Calculated properties

| crystal | symmetry | functional | net spin moment [μ_B/atom] |
|---|---|---|---|
| AgSe2 | Pa-3 | r2SCAN | 0.00 |